First-principles data

## Ba2AgSb (R3m)
HSE06 results
calculated minimum direct band gap: 1.127 eV

## RbKCdS2 (I-4m2)
evGW0@r2SCAN results
calculated minimum direct band gap: 2.496 eV

## Ga2AlNP2 (I-4m2), -3% uniaxial strain along [001]
HSE06 results
calculated minimum direct band gap: 1.780 eV

## LaHfNbO6 (P-31c), -0.5% biaxial strain in the (0001) plane
HSE12+SOC results
calculated minimum direct band gap: 5.893 eV

## rhombohedral potassium niobate (R3m), (11-20) plane strained biaxially by +1%
HSE06 results
calculated minimum direct band gap: 4.712 eV

## Al4NPAs2 (P-42m), (001) plane strained biaxially by -2%
HSE06 results
calculated minimum direct band gap: 0.458 eV
total energy per atom referenced to zero strain: 7.498 meV per atom
⟨σ_∥⟩ (tension positive): -3.344 GPa

## Na3TeF (Pm-3m), uniaxial [111] strain of +3.6%, laterally clamped
HSE06 results
calculated minimum direct band gap: 3.277 eV

## Lu2B2O4SeS (Cm)
DD-PBE0+SOC results
calculated minimum direct band gap: 5.026 eV